Relaxed structures from a DFT study of interstitial H near the interface of SiO2 on the polar faces of 4H-SiC (model 3)

They can include metastable forms and reference structures, such as a clean host or a free molecule. Learned potentials proposed many of the starting structures, and made any amorphous part.

A periodic cell (C182H17O124Si238, net moment 1 μB), relaxed in HSE06:
561
Lattice="10.6704 11.089 0 -11.524 11.089 0 -0.2774 0.1456 26.3739" pbc="T T T"
C 4.116 4.496 0.611
C 3.269 7.487 0.595
C 3.687 15.583 0.614
C 2.843 18.572 0.594
C -0.972 3.014 0.739
C -5.593 9.644 0.689
C 5.503 9.648 0.688
C -3.496 11.878 0.682
C 7.602 11.879 0.68
C -6.499 12.615 0.709
C 4.597 12.616 0.711
C -1.399 14.103 0.741
C -4.393 14.855 0.684
C 6.702 14.854 0.687
C 0.034 0.055 0.756
C 1.952 2.184 0.755
C 1.149 5.222 0.754
C -1.806 5.969 0.8
C -4.791 6.71 0.771
C 6.307 6.712 0.769
C 0.33 8.174 0.801
C -2.589 8.98 0.822
C 8.508 8.98 0.823
C -8.69 10.413 0.839
C 2.407 10.414 0.84
C -0.393 11.144 0.758
C 1.525 13.273 0.758
C 0.722 16.31 0.755
C -2.232 17.058 0.801
C -0.097 19.262 0.8
Si -7.815 13.841 1.244
Si 3.282 13.84 1.248
Si 0.722 3.499 1.347
Si -2.254 4.244 1.329
Si 2.861 5.742 1.272
Si -6.091 7.941 1.31
Si 5.006 7.943 1.308
Si -6.915 10.885 1.289
Si 4.182 10.886 1.291
Si -1.757 12.354 1.285
Si 9.341 12.355 1.284
Si -4.791 13.118 1.317
Si 6.306 13.117 1.318
Si 0.295 14.587 1.348
Si -2.68 15.333 1.33
Si -5.681 16.072 1.309
Si 5.414 16.071 1.312
Si 2.433 16.829 1.273
Si -0.11 6.457 1.376
Si -3.073 7.205 1.356
Si 2.025 8.661 1.381
Si -0.872 9.447 1.415
Si -3.926 10.183 1.375
Si 7.172 10.184 1.374
Si -0.537 17.546 1.377
Si -3.5 18.295 1.357
Si 1.599 19.748 1.379
Si -1.299 20.536 1.415
Si -9.903 11.634 1.629
Si 1.194 11.635 1.631
C 0.743 3.499 3.236
C -2.247 4.238 3.221
C 2.881 5.731 3.182
C -3.085 7.217 3.238
C -6.093 7.941 3.204
C 5.005 7.942 3.203
C -3.935 10.162 3.245
C 7.163 10.163 3.244
C -6.932 10.888 3.202
C 4.164 10.888 3.204
C -1.798 12.365 3.207
C 9.299 12.365 3.205
C -4.8 13.111 3.204
C 6.297 13.111 3.205
C -7.806 13.851 3.169
C 3.291 13.85 3.172
C 0.316 14.588 3.238
C -2.674 15.326 3.222
C -5.669 16.07 3.198
C 5.427 16.069 3.2
C 2.454 16.82 3.183
C -3.512 18.306 3.238
C -0.101 6.46 3.257
C 2.036 8.667 3.266
C -0.924 9.426 3.29
C -0.528 17.549 3.258
C 1.61 19.755 3.264
C -1.35 20.516 3.29
C -9.913 11.633 3.418
C 1.184 11.633 3.419
Si 2.455 4.002 3.831
Si -3.526 5.475 3.84
Si 4.58 6.216 3.833
Si -5.227 11.387 3.849
Si -3.089 13.599 3.84
Si 8.009 13.599 3.84
Si -6.091 14.345 3.821
Si 5.006 14.345 3.823
Si 2.028 15.091 3.832
Si -3.952 16.564 3.84
Si 4.152 17.305 3.835
Si 0.308 1.794 3.91
Si -0.536 4.737 3.864
Si 1.607 6.945 3.874
Si -1.375 7.697 3.883
Si -4.379 8.432 3.852
Si 6.719 8.433 3.851
Si -7.358 9.169 3.864
Si 3.739 9.17 3.865
Si 0.764 9.886 3.95
Si -2.221 10.653 3.877
Si 8.876 10.653 3.876
Si 5.87 11.387 3.85
Si -8.183 12.138 3.888
Si 2.914 12.138 3.89
Si -0.12 12.883 3.911
Si -0.963 15.826 3.865
Si 1.18 18.034 3.874
Si -1.802 18.786 3.883
Si 0.338 20.975 3.949
C 2.46 4.001 5.733
C -3.522 5.476 5.734
C 4.584 6.217 5.729
C -4.379 8.428 5.743
C 6.718 8.428 5.743
C -5.225 11.383 5.741
C 5.872 11.383 5.742
C -3.09 13.601 5.736
C 8.008 13.601 5.736
C -6.084 14.345 5.719
C 5.013 14.345 5.72
C 2.033 15.09 5.734
C -3.949 16.565 5.734
C 4.157 17.306 5.73
C 0.318 1.788 5.787
C -0.527 4.74 5.755
C 1.609 6.951 5.764
C -1.38 7.696 5.771
C -7.36 9.174 5.757
C 3.737 9.174 5.758
C 0.759 9.901 5.821
C -2.231 10.648 5.766
C 8.867 10.648 5.766
C -8.196 12.135 5.773
C 2.9 12.135 5.774
C -0.109 12.877 5.788
C -0.954 15.829 5.756
C 1.183 18.041 5.765
C -1.806 18.785 5.771
C 0.332 20.99 5.82
Si -4.802 13.111 6.348
Si 6.295 13.111 6.349
Si -5.66 16.073 6.348
Si 5.437 16.073 6.348
Si 0.756 3.515 6.384
Si -2.235 4.243 6.356
Si 2.886 5.721 6.374
Si -0.097 6.465 6.388
Si -3.091 7.2 6.367
Si -6.085 7.936 6.371
Si 5.012 7.936 6.37
Si 2.039 8.669 6.41
Si -0.956 9.415 6.413
Si -3.943 10.148 6.37
Si 7.154 10.148 6.37
Si -6.927 10.894 6.383
Si 4.17 10.894 6.383
Si -9.914 11.642 6.404
Si 1.182 11.642 6.405
Si -1.813 12.373 6.384
Si 9.284 12.374 6.383
Si -7.784 13.863 6.368
Si 3.313 13.863 6.369
Si 0.329 14.604 6.385
Si -2.662 15.332 6.356
Si 2.459 16.81 6.375
Si -0.524 17.554 6.388
Si -3.518 18.289 6.367
Si 1.613 19.758 6.41
Si -1.382 20.504 6.412
C -2.226 4.248 8.235
C -3.084 7.203 8.248
C -4.804 13.107 8.229
C 6.293 13.107 8.229
C -7.791 13.861 8.248
C 3.306 13.861 8.248
C -2.653 15.337 8.236
C -5.662 16.074 8.232
C 5.435 16.074 8.233
C -3.511 18.292 8.248
C 0.762 3.514 8.272
C 2.882 5.724 8.263
C -0.09 6.475 8.276
C -6.088 7.933 8.258
C 5.009 7.933 8.257
C 2.035 8.675 8.297
C -0.953 9.419 8.301
C -3.941 10.139 8.256
C 7.157 10.139 8.255
C -6.935 10.891 8.262
C 4.162 10.891 8.263
C -9.919 11.643 8.296
C 1.178 11.643 8.297
C -1.808 12.369 8.257
C 9.289 12.369 8.256
C 0.335 14.603 8.273
C 2.455 16.813 8.264
C -0.517 17.564 8.277
C 1.608 19.764 8.297
C -1.379 20.509 8.301
Si -3.941 3.753 8.83
Si -4.368 14.842 8.83
Si 2.041 2.283 8.916
Si -0.95 3.003 8.87
Si 4.152 4.489 8.884
Si 1.18 5.239 8.909
Si -1.798 5.979 8.877
Si -4.789 6.712 8.863
Si 6.308 6.712 8.863
Si 3.306 7.438 8.92
Si 0.329 8.196 8.944
Si -2.654 8.915 8.918
Si -5.653 9.657 8.881
Si 5.445 9.657 8.881
Si -8.639 10.402 8.915
Si 2.458 10.402 8.915
Si -0.535 11.146 8.928
Si 10.562 11.146 8.928
Si -3.516 11.87 8.858
Si 7.582 11.87 8.858
Si -6.521 12.625 8.867
Si 4.576 12.625 8.868
Si 1.614 13.372 8.917
Si -1.377 14.092 8.871
Si 3.725 15.578 8.884
Si 0.754 16.328 8.91
Si -2.224 17.068 8.877
Si 2.88 18.527 8.92
Si -0.097 19.285 8.944
Si -3.081 20.004 8.917
C -0.949 2.992 10.747
C -3.936 3.755 10.691
C -4.78 6.715 10.738
C -3.521 11.858 10.727
C 7.576 11.858 10.727
C -6.531 12.624 10.749
C 4.566 12.624 10.749
C -1.375 14.081 10.748
C -4.362 14.844 10.691
C -5.206 17.804 10.738
C -0.115 0.066 10.836
C 4.144 4.49 10.775
C 1.176 5.243 10.807
C -1.778 5.984 10.759
C 3.298 7.433 10.827
C -2.642 8.904 10.829
C -5.655 9.65 10.764
C 5.442 9.65 10.764
C -8.642 10.407 10.807
C 2.455 10.407 10.807
C -0.542 11.155 10.837
C -9.479 13.379 10.822
C 1.618 13.379 10.823
C 3.717 15.579 10.775
C 0.749 16.332 10.807
C -2.205 17.073 10.759
C 2.871 18.522 10.828
C -3.068 19.993 10.828
C 0.336 8.211 10.861
C -0.09 19.3 10.861
Si -2.217 4.247 11.3
Si -5.224 4.986 11.295
Si -4.803 13.11 11.271
Si 6.294 13.11 11.271
Si -2.644 15.337 11.3
Si -5.651 16.075 11.294
Si 0.738 3.518 11.404
Si -3.074 7.158 11.428
Si -6.074 7.919 11.383
Si 5.023 7.919 11.382
Si -3.943 10.138 11.379
Si 7.154 10.138 11.378
Si -6.926 10.892 11.385
Si 4.171 10.892 11.384
Si -9.918 11.65 11.432
Si 1.179 11.65 11.432
Si -1.859 12.383 11.42
Si 9.239 12.383 11.42
Si 0.311 14.607 11.404
Si -3.501 18.247 11.428
Si 2.871 5.704 11.469
Si -0.087 6.48 11.457
Si -9.048 8.699 11.488
Si 2.049 8.699 11.487
Si -0.949 9.439 11.509
Si -7.763 13.869 11.463
Si 3.334 13.869 11.463
Si 2.444 16.792 11.47
Si -0.513 17.569 11.458
Si -1.375 20.528 11.509
C -2.189 4.26 13.12
C -5.241 4.992 13.108
C -4.808 13.09 13.079
C 6.289 13.09 13.079
C -2.615 15.349 13.12
C -5.668 16.081 13.107
C 0.708 3.526 13.282
C -6.068 7.884 13.254
C 5.029 7.885 13.253
C -3.956 10.113 13.252
C 7.141 10.113 13.251
C -6.905 10.888 13.268
C 4.191 10.888 13.267
C -9.917 11.685 13.313
C 1.18 11.685 13.314
C -1.915 12.396 13.345
C 9.183 12.396 13.344
C 0.282 14.615 13.283
C 2.864 5.682 13.427
C -0.061 6.494 13.375
C -3.069 7.109 13.352
C -9.014 8.729 13.422
C 2.083 8.729 13.421
C -7.728 13.876 13.44
C 3.37 13.876 13.441
C 2.437 16.771 13.428
C -0.488 17.583 13.376
C -3.496 18.199 13.351
C -0.942 9.466 13.468
C -1.369 20.556 13.468
Si 0.238 1.803 13.83
Si -2.816 2.661 13.842
Si -4.356 8.355 13.829
Si 6.741 8.355 13.829
Si -5.197 11.428 13.762
Si 5.899 11.427 13.761
Si -0.189 12.892 13.83
Si -3.243 13.75 13.843
Si -0.584 4.767 13.879
Si -3.561 5.268 13.863
Si 4.633 6.143 13.851
Si -8.163 12.119 13.909
Si 2.934 12.119 13.909
Si -5.874 14.396 13.872
Si 5.223 14.395 13.872
Si -1.011 15.857 13.879
Si -3.988 16.358 13.863
Si 4.206 17.231 13.852
Si 2.389 3.919 14.028
Si 1.65 7.004 14.028
Si -1.383 7.689 14.003
Si -7.239 9.166 13.953
Si 3.858 9.166 13.952
Si -2.319 10.667 13.987
Si 8.777 10.667 13.986
Si 1.962 15.008 14.03
Si 1.224 18.093 14.029
Si -1.81 18.778 14.003
Si -10.29 10.001 14.058
Si 0.807 10.001 14.059
C -3.935 3.735 15.084
C -4.362 14.825 15.084
O 0.089 1.877 15.441
O -5.065 11.654 15.376
O 6.028 11.651 15.375
O -0.338 12.966 15.441
O -0.891 4.839 15.509
O -6.24 5.936 15.462
O 4.856 5.938 15.46
H -1.403 7.66 15.485
O -4.386 8.252 15.453
O 6.711 8.252 15.453
O -8.102 11.936 15.531
O 2.994 11.936 15.531
O -1.317 15.931 15.509
H -1.83 18.749 15.484
O -6.862 9.143 15.582
O 4.235 9.144 15.581
O -2.637 10.679 15.62
O 8.459 10.681 15.619
O 2.049 3.641 15.659
O 1.769 7.208 15.664
O -10.084 10.255 15.703
O 1.013 10.255 15.703
O 1.621 14.73 15.66
O 1.343 18.296 15.666
H -3.931 3.729 16.169
H -4.359 14.819 16.169
Si -3.982 11.102 16.44
Si 7.112 11.102 16.438
Si 1.013 2.657 16.504
Si -5.54 8.741 16.474
Si 5.556 8.742 16.474
Si 0.584 13.746 16.505
Si -9.129 11.266 16.584
Si 1.968 11.266 16.584
Si -0.581 4.891 17.093
Si 4.71 6.047 17.055
Si -1.009 15.982 17.094
Si 4.286 17.134 17.057
Si 1.863 6.767 17.218
Si 1.438 17.855 17.22
O -4.795 9.948 17.258
O 6.304 9.947 17.258
O -9.821 12.546 17.32
O 1.274 12.547 17.321
O 0.008 3.439 17.498
O 0.59 5.882 17.488
O 3.177 5.885 17.472
O -5.875 7.528 17.486
O 5.219 7.53 17.486
O -3.604 12.278 17.46
O 7.484 12.282 17.455
O -0.423 14.528 17.497
O 0.166 16.968 17.491
O 2.753 16.974 17.475
O -8.384 10.543 17.807
O 2.713 10.543 17.807
O -6.024 15.947 17.784
O 5.078 15.945 17.787
O -1.763 5.492 18.028
O -2.192 16.59 18.023
O 1.83 7.854 18.414
O 1.403 18.943 18.415
Si 7.179 12.747 18.949
Si -3.915 12.754 18.95
O -4.487 14.262 18.979
O 6.613 14.258 18.991
Si -5.794 15.188 19.188
Si 5.306 15.186 19.192
Si -1.465 6.27 19.447
O -0.574 7.641 19.43
Si -8.514 10.538 19.42
Si 2.584 10.536 19.42
Si -1.894 17.366 19.443
O -1.004 18.738 19.43
H -2.593 9.716 19.582
O -7.049 14.263 19.624
O 4.05 14.263 19.625
Si 0.922 8.218 19.718
O -4.988 11.776 19.679
O 6.105 11.768 19.677
Si 0.494 19.309 19.718
O -9.932 9.83 19.835
O 1.165 9.829 19.834
O -2.525 12.706 19.779
O 8.572 12.675 19.771
O -7.26 9.625 19.912
O 3.836 9.621 19.913
O -2.916 6.694 19.995
O -3.343 17.786 19.998
O -8.458 12.033 20.057
O 2.642 12.031 20.059
O -5.095 5.215 20.323
O -5.523 16.304 20.32
O -0.692 5.179 20.374
O -1.116 16.27 20.363
O -5.221 7.865 20.504
O 5.877 7.863 20.512
Si -4.317 6.555 20.774
Si -7.673 13.272 20.754
Si 3.426 13.271 20.755
Si -4.744 17.641 20.777
Si -6.315 8.938 21.029
Si 4.781 8.936 21.032
O 1.373 7.628 21.168
O 0.946 18.716 21.167
Si -5.24 11.693 21.288
Si 5.857 11.689 21.287
Si -2.469 12.779 21.385
Si 8.635 12.753 21.377
O -5.504 10.161 21.734
O 5.59 10.16 21.736
O -6.495 12.628 21.662
O 4.605 12.63 21.662
O -8.59 14.148 21.748
O 2.507 14.145 21.749
O -1.645 3.152 21.812
Si -0.736 4.476 21.825
O -2.093 14.27 21.826
Si -1.162 15.582 21.821
O -7.277 8.139 22.041
O 3.818 8.14 22.045
O -1.406 11.745 22.012
O 9.69 11.711 22.003
O -3.921 12.333 21.972
O 7.18 12.324 21.968
O 2.801 5.707 22.099
O 2.376 16.793 22.095
O -3.977 6.383 22.35
Si 2.478 7.283 22.3
Si 2.054 18.37 22.297
O 0.708 4.147 22.438
O 0.279 15.235 22.429
O -4.404 17.456 22.353
Si 2.307 4.259 22.622
Si 1.878 15.347 22.62
O -1.468 5.506 22.807
O -1.874 16.637 22.794
O -2.342 9.64 23.28
O 8.77 9.611 23.28
Si -2.851 5.992 23.429
Si -3.271 17.069 23.427
Si 9.503 11.044 23.454
Si -1.598 11.067 23.459
O 2.028 7.605 23.861
O 1.608 18.686 23.86
O -11.223 11.044 24.126
O -0.129 11.049 24.128
O 2.714 4.189 24.204
O 2.278 15.278 24.204
O -2.419 7.277 24.286
O -2.881 18.347 24.314
Si -3.024 8.737 24.435
Si -3.458 19.82 24.439
O -3.378 4.944 24.51
O -4.628 8.619 24.546
O 6.459 8.643 24.537
O -2.505 11.921 24.476
O 8.588 11.894 24.468
O -3.76 15.981 24.488
O -6.247 15.224 24.622
O 4.835 15.184 24.631
O -7.121 9.096 24.698
O 3.967 9.111 24.7
O -5.137 11.095 24.685
O 5.942 11.121 24.689
O -4.402 13.51 24.681
O 6.745 13.532 24.676
O 4.074 6.405 24.772
O 3.653 17.48 24.773
Si 3.914 4.823 25.116
Si -7.92 7.722 25.058
Si 3.172 7.734 25.058
Si 3.482 15.899 25.118
Si -5.704 9.666 25.21
Si 5.385 9.685 25.208
Si -3.938 12.078 25.206
Si 7.162 12.085 25.202
Si -4.77 14.963 25.205
Si 6.321 14.967 25.21
Si -10.704 11.488 25.578
Si 0.393 11.489 25.58
O 1.362 1.968 25.73
O 0.936 13.058 25.733
O -2.541 9.411 25.813
O 8.554 9.406 25.814
O -9.356 10.556 25.806
O 1.739 10.557 25.807
H -1.215 3.183 26.016
H 0.817 5.36 26.031
H 6.049 6.86 26.049
H -6.769 12.744 25.985
H 4.326 12.745 25.987
H -1.641 14.271 26.017
H 0.39 16.448 26.032
H -2.053 6.134 26.084
H -5.049 6.856 26.051
H 0.051 8.331 26.078
H -2.48 17.222 26.087
H -0.377 19.419 26.078
